{"formula": "w-AlN", "case": "Os substitutional on Al (Os_Al), charge 0, spin 1/2, about Cs symmetry, nucleus: Al with 4 N at 1.88 to 1.91 Å, 3.25 Å from the atom with the most spin", "xc": "r2SCAN on HSE06 geometries", "quadrupole coupling constant CQ(²⁷Al) [MHz]": 3.18, "spin density integrated over the atom's Voronoi cell [electrons]": 0.004}
{"formula": "θ-Al2O3", "case": "oxygen divacancy (Vac_O–Vac_O), charge -1, spin 1/2, on the O site with 3 Al at a mean 1.83 Å and the O site with 3 Al at a mean 1.79 Å, about C1 symmetry, nucleus: Al with 3 O at 1.80 to 1.91 Å, 2.97 Å from the atom with the most spin", "xc": "DD-PBE0 on HSE06 geometries", "quadrupole coupling constant CQ(²⁷Al) [MHz]": -9.81, "spin density integrated over the atom's Voronoi cell [electrons]": 0.117}